DFT results

Aniline adsorbed on amorphous SiO2 with 4.1×10¹⁴ OH/cm² (cell footprint 1.45 nm², gas pressure set to 10 Pa) was studied in transition-state theory on optB88-vdW//r2SCAN+rVV10 (remark: not checked against measurements; one patch of a glass that a learned potential made; the slab has a lower form), where its log10 of the equilibrium fractional coverage by the intact molecule, ignoring reactions (250 °C) equals -1.5.